Simulation summary

amorphous mixed oxide of indium, gallium and zinc in the atomic proportions 1:3:6, O atom (neighbours Ga at 1.84 Å (which has 4 O), Zn at 1.84 Å (3 O), Ga at 1.87 Å (4 O); 3.2 Å from the defect) at an O vacancy (charge +2; the missing O was bonded to 2 Ga and 1 Zn; nearest metals Ga at 1.8 Å, Zn at 1.9 Å, Ga at 2.7 Å, In at 3.1 Å and Zn at 3.1 Å) | LAK with a full core hole on r²SCAN geometries (remark: such values missed their lab check; a learned potential made the glass) | chemical shift of the O K absorption edge onset vs. the same atom with the defect absent: -0.15 eV | O K-edge XAS spectral centroid relative to that of the same atom in the absence of the defect: 0.13 eV
indium gallium oxide (amorphous, 2 In per 1 Ga), O atom (neighbours In at 2.09 Å (which has 6 O), In at 2.19 Å (6 O), In at 2.20 Å (6 O), In at 2.30 Å (5 O); 2.88 Å from the defect) at an O vacancy (charge +2; the missing O was bonded to 4 In; nearest metals In at 1.8 Å, In at 2.3 Å, In at 2.5 Å, In at 2.8 Å and Ga at 3.5 Å) | r²SCAN with a full core hole (remark: such values missed their lab check; a learned potential made the glass; includes a lasting rearrangement of the glass) | chemical shift of the O K absorption edge onset vs. the same atom with the defect absent: 0.04 eV | O K-edge XAS spectral centroid relative to that of the same atom in the absence of the defect: -0.15 eV
indium gallium oxide (amorphous, 1 In per 2 Ga), O atom (of a hydroxyl; neighbours Ga at 1.95 Å (which has 5 O), Ga at 2.06 Å (5 O), In at 2.39 Å (6 O); H at 0.973 Å; 0.97 Å from the defect) at interstitial H (charge +1; as a hydroxyl; nearest metals Ga at 2.3 Å, Ga at 2.4 Å, In at 2.8 Å, Ga at 3.0 Å and Ga at 3.0 Å) | r²SCAN with half a core hole (remark: such values missed their lab check; a learned potential made the glass) | chemical shift of the O K absorption edge onset vs. the same atom with the defect absent: 1.98 eV | O K-edge XAS spectral centroid relative to that of the same atom in the absence of the defect: 0.92 eV
amorphous In-Ga-Zn oxide (In:Ga:Zn = 3:1:2), O atom (of a hydroxyl; neighbours Zn at 2.01 Å (which has 4 O), Ga at 2.04 Å (5 O), Zn at 2.23 Å (5 O); H at 0.987 Å; 0.99 Å from the defect) at interstitial H (charge +1; as a hydroxyl; nearest metals In at 2.5 Å, Zn at 2.5 Å, Zn at 2.5 Å, Ga at 2.7 Å and Ga at 3.0 Å) | LAK with a full core hole on r²SCAN geometries (remark: such values missed their lab check; a learned potential made the glass) | chemical shift of the O K absorption edge onset vs. the same atom with the defect absent: 1.70 eV | O K-edge XAS spectral centroid relative to that of the same atom in the absence of the defect: 0.90 eV
InGaZnO4 in a low-density amorphous state at 4.75 g/cm³, O atom (neighbours Ga at 2.01 Å (which has 4 O), Zn at 2.05 Å (4 O), Zn at 2.06 Å (4 O), In at 2.23 Å (6 O); 2.28 Å from the defect) at an O vacancy (charge +2; the missing O was bonded to 2 Ga and 2 Zn; nearest metals Ga at 1.7 Å, Zn at 2.1 Å, Ga at 2.5 Å, Zn at 2.7 Å and Ga at 3.1 Å) | r²SCAN with half a core hole (remark: such values missed their lab check; a learned potential made the glass; includes a lasting rearrangement of the glass) | chemical shift of the O K absorption edge onset vs. the same atom with the defect absent: 0.45 eV | O K-edge XAS spectral centroid relative to that of the same atom in the absence of the defect: -0.48 eV
amorphous Ga-Zn oxide (Ga:Zn = 1:1), O atom (of a hydroxyl; neighbours Ga at 1.88 Å (which has 4 O), Ga at 1.90 Å (4 O); H at 1.003 Å; 1.0 Å from the defect) at interstitial H (charge +1; as a hydroxyl; nearest metals Ga at 2.4 Å, Ga at 2.5 Å, Zn at 2.8 Å, Zn at 2.8 Å and Ga at 3.0 Å) | r²SCAN with half a core hole (remark: such values missed their lab check; a learned potential made the glass) | chemical shift of the O K absorption edge onset vs. the same atom with the defect absent: 2.59 eV | O K-edge XAS spectral centroid relative to that of the same atom in the absence of the defect: 1.60 eV
amorphous mixed oxide of indium, gallium and zinc in the atomic proportions 2:1:2, O atom (of a hydroxyl; neighbours Zn at 1.99 Å (which has 4 O), Ga at 2.05 Å (6 O), Zn at 2.08 Å (5 O); H at 0.969 Å; 0.97 Å from the defect) at interstitial H (charge +1; as a hydroxyl; nearest metals Zn at 2.3 Å, Ga at 2.5 Å, Zn at 2.5 Å, In at 2.7 Å and Ga at 2.9 Å) | LAK with a full core hole on r²SCAN geometries (remark: such values missed their lab check; a learned potential made the glass) | chemical shift of the O K absorption edge onset vs. the same atom with the defect absent: 0.99 eV | O K-edge XAS spectral centroid relative to that of the same atom in the absence of the defect: 0.79 eV
indium zinc oxide (amorphous, 5 In per 1 Zn), O atom (neighbours Zn at 2.06 Å (which has 5 O), In at 2.15 Å (5 O), In at 2.24 Å (6 O), In at 2.40 Å (5 O); 3.84 Å from the defect) at an O vacancy (charge 0; the missing O was bonded to 4 In; nearest metals In at 1.8 Å, In at 2.0 Å, In at 2.8 Å, In at 2.8 Å and In at 3.7 Å) | r²SCAN with a full core hole (remark: such values missed their lab check; a learned potential made the glass; the structure isn't a minimum in HSE06; it may ionize in a larger cell; includes a lasting rearrangement of the glass) | chemical shift of the O K absorption edge onset vs. the same atom with the defect absent: -0.03 eV | O K-edge XAS spectral centroid relative to that of the same atom in the absence of the defect: 0.27 eV
amorphous In-Ga oxide (In:Ga = 1:5), O atom (neighbours Ga at 1.86 Å (which has 4 O), Ga at 1.93 Å (4 O), Ga at 1.94 Å (4 O); 2.1 Å from the defect) at an O vacancy (charge +2; the missing O was bonded to 3 Ga; nearest metals Ga at 2.0 Å, Ga at 2.2 Å, Ga at 2.3 Å, Ga at 3.2 Å and Ga at 3.9 Å) | r²SCAN with a full core hole (remark: such values missed their lab check; a learned potential made the glass) | chemical shift of the O K absorption edge onset vs. the same atom with the defect absent: -0.09 eV | O K-edge XAS spectral centroid relative to that of the same atom in the absence of the defect: -0.31 eV
amorphous-phase Ga2O3, O atom (neighbours Ga at 1.91 Å (which has 4 O), Ga at 1.93 Å (5 O), Ga at 2.24 Å (5 O), Ga at 2.27 Å (5 O); 1.55 Å from the defect) at an O vacancy (charge +2; the missing O was bonded to 3 Ga; nearest metals Ga at 1.7 Å, Ga at 2.0 Å, Ga at 2.8 Å, Ga at 3.3 Å and Ga at 3.3 Å) | LAK with a full core hole on r²SCAN geometries (remark: such values missed their lab check; a learned potential made the glass; includes a lasting rearrangement of the glass) | chemical shift of the O K absorption edge onset vs. the same atom with the defect absent: -0.80 eV | O K-edge XAS spectral centroid relative to that of the same atom in the absence of the defect: -1.10 eV
amorphous mixed oxide of indium, gallium and zinc in the atomic proportions 1:4:1, O atom (neighbours Ga at 1.88 Å (which has 4 O), Ga at 1.93 Å (4 O), In at 2.31 Å (6 O); 2.22 Å from the defect) at an O vacancy (charge +2; the missing O was bonded to 1 Ga and 2 Zn; nearest metals Ga at 2.2 Å, Zn at 2.4 Å, Zn at 2.6 Å, Ga at 3.2 Å and Ga at 3.5 Å) | r²SCAN with half a core hole (remark: such values missed their lab check; a learned potential made the glass; includes a lasting rearrangement of the glass) | chemical shift of the O K absorption edge onset vs. the same atom with the defect absent: -0.25 eV | O K-edge XAS spectral centroid relative to that of the same atom in the absence of the defect: 0.13 eV
gallium zinc oxide (amorphous, 2 Ga per 1 Zn), O atom (neighbours Ga at 1.85 Å (which has 4 O), Ga at 1.87 Å (4 O), Ga at 1.92 Å (4 O); 3.99 Å from the defect) at an O vacancy (charge +2; the missing O was bonded to 2 Ga and 1 Zn; nearest metals Ga at 2.1 Å, Zn at 2.1 Å, Ga at 2.5 Å, Zn at 2.8 Å and Ga at 3.1 Å) | LAK with a full core hole on r²SCAN geometries (remark: such values missed their lab check; a learned potential made the glass; includes a lasting rearrangement of the glass) | chemical shift of the O K absorption edge onset vs. the same atom with the defect absent: 0.54 eV | O K-edge XAS spectral centroid relative to that of the same atom in the absence of the defect: 0.05 eV
amorphous mixed oxide of indium, gallium and zinc in the atomic proportions 1:3:2, O atom (neighbours Ga at 1.87 Å (which has 4 O), Ga at 1.88 Å (4 O), In at 2.16 Å (5 O); 2.72 Å from the defect) at an O vacancy (charge +2; the missing O was bonded to 2 In and 1 Ga; nearest metals In at 2.2 Å, Ga at 2.8 Å, In at 3.0 Å, Zn at 3.2 Å and Ga at 3.3 Å) | r²SCAN with a full core hole (remark: such values missed their lab check; a learned potential made the glass) | chemical shift of the O K absorption edge onset vs. the same atom with the defect absent: -0.27 eV | O K-edge XAS spectral centroid relative to that of the same atom in the absence of the defect: -0.20 eV
amorphous mixed oxide of indium, gallium and zinc in the atomic proportions 10:1:1, O atom (neighbours In at 2.14 Å (which has 5 O), In at 2.15 Å (5 O), In at 2.26 Å (6 O), In at 2.40 Å (5 O); 2.37 Å from the defect) at an O vacancy (charge +2; the missing O was bonded to 4 In; nearest metals In at 2.1 Å, In at 2.2 Å, In at 2.5 Å, In at 2.6 Å and Zn at 3.4 Å) | r²SCAN with half a core hole (remark: such values missed their lab check; a learned potential made the glass) | chemical shift of the O K absorption edge onset vs. the same atom with the defect absent: -0.48 eV | O K-edge XAS spectral centroid relative to that of the same atom in the absence of the defect: -0.20 eV
amorphous mixed oxide of indium, gallium and zinc in the atomic proportions 4:1:1, O atom (of a hydroxyl; neighbours Ga at 1.93 Å (which has 5 O), In at 2.25 Å (6 O); H at 0.971 Å; 0.97 Å from the defect) at interstitial H (charge +1; as a hydroxyl; nearest metals Ga at 2.3 Å, Ga at 2.6 Å, In at 2.7 Å, Zn at 3.2 Å and In at 3.2 Å) | LAK with a full core hole on r²SCAN geometries (remark: such values missed their lab check; a learned potential made the glass) | chemical shift of the O K absorption edge onset vs. the same atom with the defect absent: 1.58 eV | O K-edge XAS spectral centroid relative to that of the same atom in the absence of the defect: 1.19 eV
indium zinc oxide (amorphous, 2 In per 1 Zn), O atom (of a hydroxyl; neighbours Zn at 2.00 Å (which has 4 O), In at 2.18 Å (6 O), In at 2.26 Å (6 O); H at 1.011 Å; 1.01 Å from the defect) at interstitial H (charge +1; as a hydroxyl; nearest metals Zn at 2.3 Å, In at 2.6 Å, In at 2.7 Å, In at 2.8 Å and In at 2.8 Å) | r²SCAN with a full core hole (remark: such values missed their lab check; a learned potential made the glass) | chemical shift of the O K absorption edge onset vs. the same atom with the defect absent: 1.82 eV | O K-edge XAS spectral centroid relative to that of the same atom in the absence of the defect: 1.60 eV
amorphous mixed oxide of indium, gallium and zinc in the atomic proportions 3:2:1, O atom (neighbours Ga at 1.85 Å (which has 4 O), In at 2.19 Å (6 O), In at 2.22 Å (4 O); 3.24 Å from the defect) at an O vacancy (charge 0; the missing O was bonded to 3 In and 1 Zn; nearest metals In at 1.9 Å, Zn at 1.9 Å, In at 2.1 Å, In at 3.2 Å and Zn at 3.5 Å) | LAK with a full core hole on r²SCAN geometries (remark: such values missed their lab check; a learned potential made the glass; it may ionize in a larger cell) | chemical shift of the O K absorption edge onset vs. the same atom with the defect absent: -0.10 eV | O K-edge XAS spectral centroid relative to that of the same atom in the absence of the defect: 0.04 eV
amorphous mixed oxide of indium, gallium and zinc in the atomic proportions 2:1:3, O atom (of a hydroxyl; neighbours In at 2.15 Å (which has 6 O), In at 2.17 Å (5 O), In at 2.40 Å (6 O); H at 0.994 Å; 0.99 Å from the defect) at interstitial H (charge +1; as a hydroxyl; nearest metals In at 2.6 Å, Ga at 2.6 Å, In at 2.7 Å, In at 3.1 Å and In at 3.2 Å) | r²SCAN with half a core hole (remark: such values missed their lab check; a learned potential made the glass; includes a lasting rearrangement of the glass) | chemical shift of the O K absorption edge onset vs. the same atom with the defect absent: 1.92 eV | O K-edge XAS spectral centroid relative to that of the same atom in the absence of the defect: 1.62 eV
indium zinc oxide (amorphous, 1 In per 2 Zn), O atom (of a hydroxyl; neighbours In at 2.10 Å (which has 6 O), Zn at 2.11 Å (4 O), Zn at 2.43 Å (5 O); H at 0.968 Å; 0.97 Å from the defect) at interstitial H (charge +1; as a hydroxyl; nearest metals Zn at 2.5 Å, In at 2.6 Å, Zn at 2.6 Å, Zn at 2.6 Å and In at 3.0 Å) | r²SCAN with half a core hole (remark: such values missed their lab check; a learned potential made the glass; includes a lasting rearrangement of the glass) | chemical shift of the O K absorption edge onset vs. the same atom with the defect absent: 2.13 eV | O K-edge XAS spectral centroid relative to that of the same atom in the absence of the defect: 1.16 eV